Sr2Pt4In3 (Cmce) was studied in r²SCAN, where its resistivity times mean free path along worst axis equals 26.7 ×10⁻¹⁶ Ω m².
Within r2SCAN+rVV10 shifted to the HSE06 gap, Cs<sub>2</sub>RbGe<sub>2</sub>Br<sub>7</sub> (C2/m) is found to have a refractive index at long wavelengths of 2.19, an electronic permittivity of 4.78, a refractive index at 589 nm of 2.41, a birefringence at long wavelengths of 0.129, a birefringence at 589 nm of 0.219 and an onset of direct absorption at 1 per μm of 1.77 eV.
CsNaPH (P3m1) was studied in r2SCAN with spin–orbit coupling, where its valence spin splitting equals 0.00 meV and its conduction spin splitting equals 0.00 meV.
Within r²SCAN, Ni<sub>5</sub>In<sub>3</sub>Ge<sub>2</sub> (Cmcm) is found to have a plasma frequency of 4.42 eV, a rms Fermi velocity of 5.31 ×10⁵ m/s, a resistivity times mean free path of 14.1 ×10⁻¹⁶ Ω m², a lowest plasma frequency of 3.19 eV, a highest plasma frequency of 5.79 eV and a resistivity times mean free path along best axis of 9.21 ×10⁻¹⁶ Ω m².
BaMoFeP<sub>2</sub> (I-4m2) was studied in r²SCAN, where its field gradient Vzz (Ba) equals -11.2 ×10²¹ V/m², its field gradient's asymmetry (Ba) equals 0.00, its quadrupole coupling size (Ba) equals 64.0 MHz, its highest NQR line (Ba) equals 32.0 MHz, its field gradient Vzz (Mo) equals 0.64 ×10²¹ V/m² and its field gradient's asymmetry (Mo) equals 0.00.
Within r²SCAN, Ag8AuZn2 (C2/m) is found to have a volume of 16.7 Å³/atom.
Within r²SCAN, Ti<sub>2</sub>Ni (I4/mmm) is found to have an elastic constant (C11) of 254 GPa, an elastic constant (C12) of 92.5 GPa, an elastic constant (C13) of 122 GPa, an elastic constant (C33) of 191 GPa, an elastic constant (C44) of 78.4 GPa and an elastic constant (C66) of 60.2 GPa.
GdMgPd (P-62m) was studied in r²SCAN, where its colour CIELAB (L*) equals 81, its colour CIELAB (a*) equals 0.00, its colour CIELAB (b*) equals 13 and its colour CIELAB (C*) equals 13.